cubic HgPdMgLi (F-43m) was studied in DFT-PBE, where its E_f equals -0.45 eV per atom.
tetragonal Ni2Pt3Mn5 (P4/mmm) was studied in PET-OMat-S (machine-learned potential), where its E_f equals -0.25 eV per atom.